Within r2SCAN, Al-doped tetragonal (P42/nmc) Hf<sub>0.5</sub>Zr<sub>0.5</sub>O<sub>2</sub> with Al on 6.25% of cation sites and compensating vacancies on 1.56% of O sites (clamped to the polar phase's (111) plane at -1% biaxial strain, in its own lowest orientation, one quasi-random Hf15Zr15Al2O63 cell) (remark: not checked against measurements; the tetragonal cell is distorted, and is tetragonal only on average) is found to have a shortest cell edge in the pseudocubic setting of 5.059 Å, an intermediate pseudocubic lattice parameter of 5.083 Å and a longest pseudocubic lattice constant of 5.214 Å.

Within PBEsol on HSE06 geometries, B<sub>Si</sub>-F<sub>i</sub> in alpha-quartz O<sub>2</sub>Si in P3<sub>2</sub>21 (charge -1, spin 1/2, about C1 symmetry, nucleus: B with 3 O at 1.36 to 1.37 Å, part of the defect, 3.24 Å from the atom with the most spin) is found to have an isotropic ¹¹B hyperfine coupling constant of -0.12 MHz, an A<sub>dip</sub>(¹¹B) (A∥ = A<sub>iso</sub> + 2A_dip) of 0.51 MHz, a ¹¹B quadrupolar coupling constant C<sub>Q</sub> of 3.01 MHz and an integrated spin magnetization in the atom's Voronoi volume of 0.000 electrons.

Within rev-vdW-DF2, the band of the O-C stretch of CH3 bonded to O (mixed with the skeletal bend at Si bonded to C, two O and Si; 3 modes per cell) at the reacting site after the step Si-H* + Si(nPr)(OMe)3 → Si-Si(nPr)(OMe)2* + MeOH on 2×1-reconstructed (100) face of silicon with one hydrogen atom chemisorbed on every dimer atom (1.2 nm² cell) (remark: the product may have lower forms) is found to have an intensity-weighted band center in the harmonic approximation of 1057 cm^-1.

amorphous Cu65N35 (melt-quenched) was studied in PBEsol (remark: some light atoms bonded to each other; partly a metal with trapped N2 molecules; its elements have begun to separate, so it may depend on the cell's size; not fully relaxed; a learned potential made the glass), where its density equals 5.80 g/cc.

Within r2SCAN+rVV10, a free-standing (100) film of 8 cation layers cut from tetragonal (P42/nmc) Hf0.5Zr0.5O2 (indexed on a 3.6 × 3.6 × 5.2 Å cell, Hf and Zr in alternate planes, 2×1 cell, bare) (remark: not checked against measurements; it may have no barrier to the lower form; only metastable) is found to have a γ<sub>surf</sub> (mean of both faces) of 2.0 J m⁻², an energy difference E − E<sub>m</sub> (m: bulk monoclinic P21/c phase) of 661.7 meV per cation, an energy relative to the most stable structure found for this film of 103 meV per cation and an absolute difference in E<sub>vac</sub> between the top and bottom surfaces of 1.50 eV.

The reaction HCl(g) → HCl(surface, split or whole) on HCl-adsorbed GaN(10-10) (surface density 2.0 HCl nm⁻², no preadsorbed species) (0.99 nm² cell) was studied in RPA@PBEsol//r2SCAN+rVV10 (remark: not checked against measurements), where its mean ΔE<sub>rxn</sub> from zero up to this coverage equals -3.15 eV.

Within RPBE, a pseudomorphic Ta overlayer on W(110) (remark: the same calculation in r2SCAN+rVV10 missed its lab check on wetting) is found to have a per-atom energy of deposited monolayer 1 relative to the unstrained bulk metal (negative if the film wets the substrate) of -0.42 eV, a per-atom energy of added monolayer 2 with the unstrained bulk metal as zero of -0.03 eV, a per-atom energy of added monolayer 3 with the unstrained bulk metal as zero of 0.09 eV, a γ(1 ML/substrate) − γ(bare substrate), with μ<sub>metal</sub> = E<sub>bulk</sub> of -0.94 J m⁻², a first-layer binding energy per atom with respect to isolated gas-phase atoms (positive if bound) of 7.90 eV and a first-monolayer subsurface energy relative to the surface overlayer, per atom (negative if burial is favoured) of 0.18 eV.

An N atom (bonded to 2 C) of intact adsorbed 1,2,4-triazole on amorphous Al<sub>2</sub>O<sub>3</sub> with 7.2 OH groups/nm² (coverage 0.90 per nm²) was studied in r2SCAN ΔSCF on r2SCAN+rVV10 geometries (remark: one small patch, and a learned potential made the glass; the surface is metastable, as it has a lower form), where its N 1s core ionization energy (relative to the vacuum level of the surface with no adsorbate, calibrated using one experimental peak) equals 404.86 eV.

Within PBEsol with a finer k-mesh on r2SCAN+rVV10 geometries, a (001)-oriented SrRuO<sub>3</sub>/P4mm-BaTiO<sub>3</sub>/SrRuO<sub>3</sub> heterostructure with SrO-terminated electrodes under short-circuit boundary conditions (17 cation planes thick, ending in TiO2, cubic perovskite SrRuO3 strained to fit the film, abrupt single-domain model, with Zr in place of all the outermost cations at its top interface, polarized away from the top interface) (remark: the same calculation in HSE06 missed its lab check; a band edge is near the Fermi level in r2SCAN+rVV10, so carriers may spill into the film) is found to have an n-type SBH (polarization away from the interface) of 0.63 eV, an E<sub>C</sub> − E<sub>F</sub> at the interface that the polarisation points towards of 0.10 eV, a hole injection barrier at the electrode from which the polarization points away of 1.18 eV and a p-type SBH (polarization into the interface) of 1.71 eV.

Within r2SCAN+rVV10 with PBEsol's Born charges and ε∞, rutile TiO<sub>2</sub> codoped with 1 Al_Ti and 1 F_O per 8 f.u. (lowest arrangement found, stress-free, space group Cm, the ideal rutile cell's axes a ≤ b, single domain at 0 K and fixed strain) (remark: this method missed its lab check; undoped rutile TiO2 comes out much too soft) is found to have an average total (electronic + ionic) dielectric constant of 90.6, a static relative permittivity along the a axis of 77.2, a static permittivity ε<sub>b</sub> of 77.2 and a c-axis static κ of 117.

the gas-phase reaction Ru(CH3)Cp(CO)2 → Ru(CH3)(CO)2 + Cp was studied in PBE0-D3(BJ) (remark: not checked against measurements), where its enthalpy of reaction at 298 K equals 405.0 kJ/mol and its ΔS<sub>rxn</sub> (298 K, 1 bar) equals 225 J/(mol K).

CH<sub>3</sub>I adsorbed on Al-terminated theta-CuAl<sub>2</sub>(001) was studied in optB88-vdW//rev-vdW-DF2 (remark: the same calculation in rev-vdW-DF2 missed its lab check), where its adsorption energy E<sub>ads</sub> (negative = bound) equals -0.55 eV and its energy of formation from CH<sub>4</sub>(g), HI(g) and H<sub>2</sub>(g) equals 0.08 eV.

Within r2SCAN with semicore states, an O atom (bonded to 2 Ga and 1 Zn at 1.81 to 1.97 Å) in a-InGaZnO<sub>4</sub> (low density, 5.24 g/cc) (defect-free, quenched sample 3) (remark: such values missed their lab check; a learned potential made the glass) is found to have a ¹⁷O quadrupole coupling C_Q (eQV_zz/h) of 5.19 MHz.

Si nitride Si-N scission by H<sub>3</sub>PO<sub>4</sub> (Si(NH<sub>2</sub>)<sub>2</sub>F-NHSiH<sub>3</sub> cluster, aqueous phase) (4 further explicit waters, etchant at 1 mol/L, associative path) was studied in r2SCAN-D4/SMD//B3LYP-D4 (remark: this method missed its lab check; the change with temperature is unreliable; probably overstates the barrier, as another protonated group would leave first; ωB97M-V's Si-N barriers are far below those from measured etch rates), where its log10 of the Eyring rate constant per bond (s⁻¹) at 80 °C and 1 M etchant equals 8.0 and its log10 of the Eyring rate constant per bond (s⁻¹) at 160 °C and 1 M etchant equals 9.1.

The reaction HCl(g) → HCl(surface, split or whole) on initially bare bixbyite Y2O3(111), after adsorbing 4.6 HCl per nm² (1.94 nm² cell) was studied in rev-vdW-DF2//r2SCAN+rVV10 (remark: not checked against measurements; a rebuilt layer, which a real surface needn't reach), where its mean ΔE<sub>rxn</sub> from zero up to this coverage equals -2.31 eV and its interval-averaged reaction energy (coverage from 3.1/nm² to the current coverage) equals -1.75 eV.

H hopping between interstitial positions in AlCTa<sub>2</sub> in P6<sub>3</sub>/mmc was studied in r2SCAN+rVV10 on rescaled r2SCAN geometries (remark: not checked against measurements), where its migration barrier for 3D diffusion without ZPE correction equals 2.61 eV and its migration energy E<sub>m</sub> for three-dimensional diffusion including r2SCAN ZPE equals 2.71 eV.

Within scalar-relativistic MP2, the Ne + Sr system (two neutral atoms in free space) (lowest electronic state found, relative to the separate atoms) (remark: not checked against measurements) is found to have an interatomic potential at 0.5 Å of 803.7 eV, an interatomic potential at 0.6 Å of 469.7 eV, an interatomic potential at 0.7 Å of 275.8 eV, an interatomic potential at 0.8 Å of 166.4 eV, an interatomic potential at 0.9 Å of 104.9 eV and an interatomic potential at 1 Å of 69.30 eV.

EtCp adsorbed on Ru(10-11) was studied in rev-vdW-DF2, where its q<sub>Bader</sub>(ads) equals -0.57 e, its work function change upon adsorption at one adsorbate per 0.93 nm² equals -1.13 eV and its highest adsorbate normal-mode frequency (harmonic approximation) equals 3054 cm^-1.

Within optB88-vdW//rev-vdW-DF2, the RuCl4* + AlCl3* → AlCl4* + RuCl3* step on the (100) surface of RuAl with Al termination (remark: this method puts whole depositions too far uphill; a bond is so stretched that an adsorbate may be little more than its pieces) is found to have a reaction energy relative to isolated adsorbed species, without coadsorbate interactions of -0.29 eV.

The reaction [C6H17N2Si]* + Mo(CO)6 → [C6H17N2Si]Mo(CO)5* + CO at a full inhibitor layer of bis(dimethylamino)dimethylsilane (bound by SiMe2(NMe2)2 → SiC6H17N2* + ½ H2; 2.0 per nm²) on Mo (110), bare (1.54 nm² cell, gas at 10 Pa) was studied in transition-state theory on r2SCAN+rVV10 (remark: not checked against measurements; an unconfirmed saddle; other bonds change too; with estimated vibrations), where its log10 of the pre-exponential factor for the reaction from the adsorbed state in s⁻¹ at 250 °C equals 10.4 and its decadic logarithm of the rate coefficient in s⁻¹ for reaction out of the adsorbed state at 250 °C equals -8.7.

Within harmonic transition-state theory on r2SCAN+rVV10//rev-vdW-DF2, the reaction Rh(EtCp)(cod)* → Rh(cyclo[C(CHCH3)CHCHCHCH])(cod)* + H* on Rh(111) (cod: 1,5-cyclooctadiene) (remark: the same calculation in rev-vdW-DF2 missed its lab check on barriers; the slab's lower magnetic state isn't used) is found to have a 200 °C forward rate constant, log10(k/s⁻¹) of 11.3, a 300 °C forward rate constant, log10(k/s⁻¹) of 11.5, a 400 °C forward rate constant, log10(k/s⁻¹) of 11.7, a log₁₀(k_−1/s⁻¹), reverse step, per site with θ = 1 for each reacting adsorbate, T = 300 °C of -6.8 and a base-10 logarithm of the reactive sticking coefficient at 300 °C of 0.0.

Within HISS, amorphous indium zinc oxide (In:Zn = 1:3 in atomic ratio) with interstitial oxygen (at a site where it rests at charge 0 as a peroxide ion, with O bonded to Zn at 1.98 Å, In at 2.13 Å, and O bonded to Zn at 1.95 Å, Zn at 2.16 Å, Zn at 2.19 Å, Fermi level at the conduction band minimum, against ½O2) (remark: a learned potential made the glass; not checked against measurements, and a related check on crystals missed; a single hole may be bound too weakly; one site in one model) is found to have a formation energy in charge state -1 of -0.07 eV.

IrF<sub>6</sub> + SiCl<sub>2</sub> → Ir(SiCl<sub>2</sub>F)F<sub>5</sub> (insertion, gas phase) was studied in PW6B95-D3(BJ)//ωB97X-D3(BJ) (remark: the same calculation in ωB97M-V missed its lab check on transition metals' reaction enthalpies; a species has a lower, rearranged form; strong spin-orbit coupling is left out), where its ΔH<sub>rxn</sub> at 298 K equals -320.0 kJ/mol.

Within B2GP-PLYP-D3(BJ)//ωB97X-D3(BJ), gaseous GeH3Me (name: methylgermane) (remark: not checked against measurements) is found to have an IP_vert of 11.24 eV and an IE_ad (cation made up of loosely associated fragments) of 9.66 eV.